Computed values

Compound & System & Theory & Remark & log₁₀ of the uptake selectivity ratio, TiSi$_{2}$(001) over SiO$_{2}$, at 150 °C & log₁₀ of the uptake selectivity ratio, TiSi$_{2}$(001) over SiO$_{2}$, at 250 °C & log₁₀ of the uptake selectivity ratio, TiSi$_{2}$(001) over SiO$_{2}$, at 350 °C \\
\hline
clean C54 TiSi$_{2}$(001) versus amorphous SiO$_{2}$ with 4.1 OH groups per nm² & initial uptake of HfCl4 after the inhibitor bis(dimethylamino)dimethylsilane (100 Pa; a layer with a one-molecule gap in each cell wherever it stays), precursor gas at 10 Pa & transition-state theory on optB88-vdW//r²SCAN+rVV10 (no better than guessing on published processes) & r2SCAN+rVV10 missed its lab check on sticking probabilities; first steps on ideal surfaces, not a film's selectivity; one patch of a glass that a learned potential made; the slab has a lower form; this approach missed its lab check on selectivity; uptake on SiO2 may be too high; uptake on TiSi2(001) may be too high & 0.1 & 0.5 & 1.0 \\